DFT results

| formula | symmetry | case | functional | computed band gap [eV] |
|---|---|---|---|---|
| Hg2Cd3S3Se2 | Imm2, #44 | - | HSE06 | 1.1 |
| alpha-SrSiO3 | C2/c | -1.2% uniaxial strain along [010] | r²SCAN+D3(BJ) | 5.3 |